| crystal | case | method | remark | net Rh growth per cycle (100 °C) [atoms/nm²] | net Rh growth per cycle (200 °C) [atoms/nm²] | net Rh growth per cycle (300 °C) [atoms/nm²] |
|---|---|---|---|---|---|---|
| thermal atomic layer deposition of Rh on Rh(111) using [RhCl(PF3)2]2, O3 and H2, pulsed in that order | doses: 10 Pa for 2 s then 100 Pa for 10 s then 100 Pa for 10 s, with 5 s purges | a mean-field microkinetic model on RPBE//rev-vdW-DF2 (worse than guessing on published processes) | this model missed its lab check; self-limited growth | 2.8 | 6.5 | 6.8 |